Simulation summary

electron-impact ion-pair formation from gas-phase Ru(PF3)3 yielding Ru(PF3)2⁺ and PF3⁻ | PBE0-D3(BJ)//ωB97X-D3(BJ) (remark: not checked against measurements; a ground state's spin is unsure) | thermochemical threshold energy at 0 K 9.08 eV
electron-induced loss of a singly charged iodine cation from gas-phase CoOI leaving neutral CoO and 2 free electrons | CCSD(T)//ωB97X-D3(BJ) (remark: not checked against measurements; includes a large, rough spin-orbit shift) | thermochemical threshold energy at 0 K 13.01 eV
dissociative electron capture by gaseous IrF3Cl to give IrF2Cl + F⁻ | B2GP-PLYP-D3(BJ)//ωB97X-D3(BJ) (remark: not checked against measurements) | thermochemical threshold energy at 0 K 0.07 eV
gas-phase dissociative ionization e⁻ + TaMe4 → TaMe3⁺ + CH3 + 2 e⁻ | PBE0-D3(BJ)//ωB97X-D3(BJ) (remark: not checked against measurements; a structure keeps a stray imaginary mode) | thermochemical threshold energy at 0 K 9.12 eV
breakup of a free Rh(O2CH) molecule into atomic rhodium and O2CH⁻ on electron capture | r²SCAN-D4//ωB97X-D3(BJ) (remark: not checked against measurements; a ground state's spin is unsure; an atom's spin-orbit lowering may be too small) | thermochemical threshold energy at 0 K 0.29 eV
dissociative electron ionisation of an isolated LuS molecule (products: Lu, S⁺, 2 e⁻) | PBE0-D3(BJ)//ωB97X-D3(BJ) (remark: not checked against measurements; includes a large, rough spin-orbit shift; an atom's spin-orbit lowering may be too small) | thermochemical threshold energy at 0 K 15.66 eV
GeH⁻ + NH2 channel of dissociative attachment to GeH(NH2) in the gas phase | B2GP-PLYP-D3(BJ)//ωB97X-D3(BJ) (remark: not checked against measurements) | thermochemical threshold energy at 0 K 2.68 eV
the gas-phase dissociative electron attachment e⁻ + GaF(OH)2 → Ga(OH)2 + F⁻ | r²SCAN-D4//ωB97X-D3(BJ) (remark: not checked against measurements) | thermochemical threshold energy at 0 K 1.94 eV
electron-induced loss of a singly charged chlorine cation from gas-phase MoCl2I leaving neutral MoClI and 2 free electrons | B2GP-PLYP-D3(BJ)//ωB97X-D3(BJ) (remark: not checked against measurements) | thermochemical threshold energy at 0 K 16.86 eV
gas-phase dissociative electron attachment e⁻ + SeMe(SH) → SeMe + SH⁻ | CCSD(T)//ωB97X-D3(BJ) (remark: not checked against measurements) | thermochemical threshold energy at 0 K 0.12 eV
gas-phase dissociative electron attachment e⁻ + InCl(NEtMe) → In(NEtMe) + Cl⁻ | PBE0-D3(BJ)//ωB97X-D3(BJ) (remark: not checked against measurements) | thermochemical threshold energy at 0 K -1.00 eV
electron-impact fragmentation of SbCl2(SH) gas into the cation SbCl(SH)⁺ and the atomic anion Cl⁻ | PBE0-D3(BJ)//ωB97X-D3(BJ) (remark: not checked against measurements) | thermochemical threshold energy at 0 K 7.60 eV